Simulation summary

Calculations on Si at the Σ5 (001) twist grain boundary in fcc Al (substituting for Al 1.2 Å from the boundary plane, one solute atom per 0.80 nm²) with r²SCAN (remark: this method missed its lab check) yield a segregation energy ΔE_seg from a bulk Al substitutional site (negative if bound) of -0.28 eV.